Computed values

| formula | symmetry | system | functional | calculated E$_{gap}$ [eV] |
|---|---|---|---|---|
| SnBiSbS$_4$ | I-4m2, no. 119 | under 1 GPa | HSE06 hybrid DFT | 0.00 |
| lithium formate monohydrate (LiCH$_3$O$_3$) | - | (001) in-plane biaxial strain of -1.5% | r2SCAN+rVV10 | 5.77 |
| GeSiO4 | Cmmm | - | revPBE | 2.51 |
| SrPbTiSnO$_6$ | P4/nmm, no. 129 | - | mBJ | 2.78 |
| SnPbGe$_2$ | Pmn2$_1$, no. 31 | (001) biaxial strain, ε$_∥$ = -3%, ε$_⊥$ = 0 | GGA-PBEsol | 0.00 |
| ZrHf$_2$MoSi$_8$ | C222, no. 21 | - | GGA-PBE | 0.00 |
| WMoSSe3 | P3m1 | -1.6% uniaxial strain along [11-20] | GFN1-xTB (tight binding) | 0.70 |
| sodium metaphosphate | R-3c, no. 167 | (0001) in-plane biaxial strain of +3% | HSE06@PBE | 5.48 |